crystal  space group  system  theory  result  observed
Al<sub>4</sub>TiO<sub>8</sub>  C2/m  Cu<sub>i</sub> center  r²SCAN  interstitial copper binding energy -1.78 eV; lattice volume expansion due to a single copper interstitial 4.0 Å³; change in total magnetization of the cell upon insertion of one Cu atom 1 μB  -
CsAg4Cd5  P4/nmm  -  r2SCAN+rVV10  ΔE<sub>f</sub> 0.0 eV/atom  -
K<sub>2</sub>OsF<sub>6</sub>  P-3m1  -  HSE  computed smallest direct band-gap energy E<sub>g</sub>,dir 2.31 eV  -
Nb<sub>2</sub>O<sub>5</sub>  Pba2  -  r²SCAN  volumetric mass density 5.10 g cm⁻³; signed distance to the hull of all other phases (positive above) 37 meV atom⁻¹; cohesive energy of the solid 6.70 eV/atom  Nb2O5 (phase not stated): density = 4.47 g/cm³ (theoretical (fully dense)), cohesive energy = 6.79 eV per atom
SmRuGe  I4/mmm  (001) slab  r²SCAN  WF 2.9 eV  -
FeCo<sub>2</sub>Si<sub>3</sub>  Pnma  -  r²SCAN  average volume per atom 12 A^3/atom  -
BaMg2Au4  I4/mmm  -  r²SCAN  computed band gap 0.0 eV  -
Cu<sub>5</sub>Hg<sub>4</sub>Si  Cmmm  (010) slab  r²SCAN  WF 4.1 eV  -
LaY<sub>2</sub>CoNiZnSi<sub>5</sub>S  Pmmn  -  r²SCAN  volumetric mass density 5.35 g cm⁻³; signed distance to the hull of all other phases (positive above) 56 meV atom⁻¹; cohesive energy of the solid 5.04 eV/atom; Fermi-level density of states 0.25 per eV per atom  -
MgRe<sub>2</sub>N<sub>4</sub>  P-3m1  -  r²SCAN  average volume per atom 10 A^3/atom  -
Ir<sub>3</sub>O<sub>7</sub>  P4<sub>2</sub>/mnm  -  r²SCAN  ΔE<sub>f</sub> -0.8 eV/atom  -
Tl<sub>2</sub>GeO<sub>3</sub>  P-1  (010) slab  r²SCAN  γ<sub>surf</sub> 0.2 J/m2  -
Mg<sub>3</sub>Hf<sub>5</sub>O<sub>13</sub>  P1  -  r²SCAN  average volume per atom 12 A^3/atom  -
Sr23SnSi8O40  P4  -  HSE  computed band gap 5.0 eV  -
Ti<sub>4</sub>Ta<sub>2</sub>Sn<sub>3</sub>C<sub>4</sub>  P-6m2  (0001) slab, slab: large  RPBE  E<sub>ads</sub> of CO (RPBE) -0.01 eV  -
Ni<sub>2</sub>RuWRe<sub>2</sub>O<sub>11</sub>F  Amm2  -  r²SCAN  average volume per atom 11 A^3/atom  -